| Compound | Symmetry | Case | Theory | Result |
|---|---|---|---|---|
| sodium tungsten oxide Na2WO4 | Fd-3m | (001) in-plane biaxial strain of +1.6% | DFT-PBEsol | calculated smallest direct gap 4.853 eV |
| Fe3CoPt3Ni5 intermetallic | Pmm2 | (001) in-plane biaxial strain of -2.25% | DFT (r2SCAN) | magnetization M 1.37 μB/atom |